Simulation summary

Q: What does r²SCAN give for Cu$_{2}$AgNi [I4/mmm]?
A: The electronic density of states near the Fermi level (within about 0.2 eV) is 0.432 states/eV per atom and the average Fermi velocity is 5.843 10⁵ m/s.

Task: estimate the vdW-DF-C09 result for the ordered Sr$_{0.5}$Ca$_{0.5}$NbO$_{3}$(100) surface [I-42m] (11.2 Å film).
Answer: electron work function 2.55 eV

Q: What does HSE give for V$_{2}$CoS$_{4}$ [C2/m]?
A: The formation energy per atom is -0.91 eV atom⁻¹.

Q: What does HSEsol give for the Ni$_{4}$PdCo(11-20) surface [P3m1] (7.6 Å film)?
A: The computed band gap is 0.00 eV.

Task: estimate the r²SCAN result for a neutral O vacancy (site 1 of 2) in FeZnSn2O6 [R3] (40-atom cell, from the pure elements) (remark: doubtful: the reference from which the result counts may be unsound).
Answer: formation enthalpy 3.32 eV

Q: What does HISS give for the (010) surface of YNbN2O [Pmc21] (12.3 Å film)?
A: The IP is 6.18 eV.

Task: estimate the r²SCAN result for the AlZnCa$_{4}$(110) surface [P4/mmm] (10.4 Å film).
Answer: surface energy σ 0.63 J/m²

Q: What does HSE give for the (010) surface of Cu2HgSiSSe3 [Cm] (8.0 Å film)?
A: The computed band gap is 2.00 eV.

Q: What does r²SCAN give for the $\mathrm{Fe_{Cu}}$ defect (site 2 of 3) in AlCu$_{4}$Ca$_{2}$Ge$_{3}$ [C222] (1 in 12)?
A: The substitutional energy is 0.27 eV.

Q: What does GGA-PBEsol give for the Mn$_{2}$La$_{2}$CGe$_{2}$(010) surface [C2/m] (10.2 Å film) (remark: doubtful)?
A: The avg. NN distance r$_{NN}$ is 2.207 Å, the separation of the film's two opposite outermost atomic planes is 8.134 Å and the smallest interatomic separation is 1.794 Å.

Task: estimate the PET-MAD-S 1.6 (machine-learned potential) result for Cu$_{3}$La$_{3}$Mg$_{3}$As$_{2}$P$_{4}$ [Cm].
Answer: V/N 21.2 Å³ per atom

Task: estimate the GGA-PBEsol result for the $\mathrm{Nb_{Cu}}$ defect in hexagonal delafossite CuScO$_{2}$ (1 in 8).
Answer: substitutional energy 1.77 eV

Task: estimate the LDA result for the $\mathrm{As_{S}}$ defect (4-fold site) in BiSbOS$_{2}$ [Cmme] (1 in 12) (remark: doubtful: it includes the strain energy of another functional's geometry).
Answer: substitutional energy 1.16 eV

Q: What does HSE12s give for a sheet of BiSbSeTe2 (remark: doubtful)?
A: The electron affinity (EA) is 4.44 eV.

Task: estimate the GGA-PBEsol result for the (10-11) surface of Cu3Si2 [R-3m] (6.9 Å film).
Answer: electron work function 4.54 eV

Task: estimate the r2SCAN+rVV10 result for the neutral $\mathrm{H_{i}}$ defect in MnRb$_{4}$Br$_{6}$ [R-3c] (44-atom cell).
Answer: computed largest energy gap near the Fermi level 2.341 eV and computed energy of the lowest unoccupied state relative to the highest occupied state 2.341 eV

Q: What does r2SCAN+SOC give for a neutral vanadium-on-ruthenium antisite defect in RuMoVTa [P4mm] (32-atom cell)?
A: The electronic density of states near the Fermi level (within about 0.4 eV) is 0.551 states/eV per atom.

Task: estimate the GGA-PBEsol result for NiSi$_{2}$ [Fm-3m].
Answer: electronic density of states near the Fermi level (within about 0.4 eV) 0.276 states/eV per atom

Task: estimate the PET-OMat-S (machine-learned potential) result for NbTi$_{2}$C [C2/m] (remark: without LO-TO splitting).
Answer: ω$_{max}$(Γ) 647 cm^-1

Q: What does HISS give for a 2D form of PtTeCl$_{2}$?
A: The IP is 7.96 eV.

Task: estimate the N12 result for a neutral In vacancy (site 1 of 2) in Sc3In3Ga2N8 [C2/m] (48-atom cell).
Answer: M$_{tot}$ per cell 3 Bohr magnetons and highest spin magnetic moment among all atomic sites 0.428 Bohr magnetons

Task: estimate the GGA-PBEsol result for Co substituting for Ti in MgScTiS4 [Imma] (1 in 4).
Answer: electronic density of states near the Fermi level (within about 0.4 eV) 0.406 states/eV per atom, near-E$_{F}$ spin polarization 48.57 %, M$_{tot}$ per cell 2.769 Bohr magnetons and highest spin magnetic moment among all atomic sites 0.752 Bohr magnetons

Q: What does r²SCAN give for the PtCo$_{4}$(110) surface [I4/m] (8.0 Å film) (remark: doubtful: it includes the strain energy of another functional's geometry)?
A: The surface energy σ is 2.47 J/m².

Q: What does GGA-PBEsol give for the neutral $\mathrm{Va_{Zr}}$ defect in ZnCu$_{2}$Zr$_{2}$ [P4/mbm] (30-atom cell, from the pure elements)?
A: The formation enthalpy is 2.74 eV.

Task: estimate the HSE result for Sc2GaAlN4 [Pm].
Answer: unit cell dimension a 4.570 Å, b lattice parameter 3.280 Å and c lattice constant 6.693 Å

Task: estimate the BEEF-vdW result for Mn$_{2}$VTiS$_{8}$ [P-1] (remark: doubtful: it includes the strain energy of another functional's geometry).
Answer: formation energy per atom -0.84 eV atom⁻¹

Task: estimate the SevenNet-0 (machine-learned potential) result for Tl substituting for Ga in Mg6ZnGa [I4/mmm] (1 in 5).
Answer: substitutional energy 0.47 eV

Task: estimate the LDA result for the $\mathrm{Na_{Sr}}$ defect (site 2 of 3) in FeMn$_{2}$Sr$_{3}$O$_{9}$ [P3m1] (1 in 9) (remark: doubtful: it includes the strain energy of another functional's geometry).
Answer: substitutional energy 4.46 eV

Task: estimate the r2SCAN+SOC result for the $\mathrm{Hf_{Pd}}$ defect in kotulskite (PdTe) (1 in 16).
Answer: electronic density of states near the Fermi level (within about 0.4 eV) 0.537 states/eV per atom

Task: estimate the r2SCAN+D4 result for the $\mathrm{P_{S}}$ defect in AuAgS [P2$_{1}$/m] (1 in 12).
Answer: substitutional energy 1.03 eV

Q: What does GAM give for ordered SrNi$_{2}$Ge$_{0.5}$Si$_{0.5}$ [P-3m1]?
A: The electronic density of states near the Fermi level (within about 0.2 eV) is 0.682 states/eV per atom.

Task: estimate the r²SCAN result for the neutral $\mathrm{Va_{Ba}}$ defect (site 2 of 2) in HfBa$_{2}$Te$_{4}$ [P2$_{1}$/m] (28-atom cell).
Answer: avg. 1NN radial relaxation around the defect (+ outward, − inward) 0.008 Å and largest displacement magnitude among host-lattice atoms 0.367 Å